First-principles data

formula; space group; functional; result
LuRhF7; P21; DFT-HSE06; computed minimum vertical gap between the valence and conduction bands 2.32 eV
TlOsH2Br8; C2/m; DFT-HSE06; computed minimum vertical gap between the valence and conduction bands 1.24 eV
C13H18BrNO2; No. 2; DFT-HSE06; "computed minimum vertical gap between the valence and conduction bands 3.96 eV; computed E_gap with SO coupling 3.82 eV"
CsCrGeTe3; No. 11; r2SCAN+rVV10; "computed minimum vertical gap between the valence and conduction bands 0.77 eV; computed E_gap with SO coupling 0.52 eV"
Rb2GeBr5Cl; I4mm; DFT-HSE06; "computed minimum vertical gap between the valence and conduction bands 1.73 eV; computed E_gap with SO coupling 1.67 eV"
lithium lead indium bromide (LiPb2InBr6); No. 146; DFT-HSE06; "computed minimum vertical gap between the valence and conduction bands 3.15 eV; computed E_gap with SO coupling 2.08 eV; computed SOC-corrected minimum direct gap 2.27 eV"
Cs3ClF2; No. 164; r2SCAN+rVV10; computed minimum vertical gap between the valence and conduction bands 5.57 eV
sodium beryllium oxide (Na4Be3O5); No. 15; DFT-HSE06; "computed minimum vertical gap between the valence and conduction bands 5.13 eV; computed E_gap with SO coupling 5.00 eV"